First-principles data

amorphous HfO2 with 6.7 OH per nm², gain peak (mostly the symmetric C-H stretch of CH3 bonded to Si) in the infrared difference spectrum (after less before, reacting groups only, field normal to the surface, 20 cm-1 line width) of the step O-H* + SiMe3(NMe2) → O-SiMe3* + HNMe2, 1.2 nm² cell | r2SCAN+rVV10 (remark: not checked against measurements; one small patch, and a learned potential made the glass; the product may have lower forms) | ΔIIR gained per cell (equal-height single line): 2.7 km/mol
SiO2(0001) (α-quartz) slab with a bare, siloxane-closed surface and 0.7 HCl per nm² added, recoil ejection of Cl from the surface, individual trajectory of chlorine recoiling perpendicularly outward from the very top of the slab, initial kinetic energy 6.191 eV, 1 Cl–Si bond to the surface, 0 K, 1.44 nm² cell | r2SCAN molecular dynamics | potential energy change at 10.3 fs: 1.44 eV | potential energy change at 20.8 fs: 2.92 eV | potential energy change at 34.3 fs: 4.07 eV | potential energy change at 52.3 fs: 4.69 eV | potential energy change at 76.3 fs: 5.17 eV | potential energy change at 104.8 fs: 5.48 eV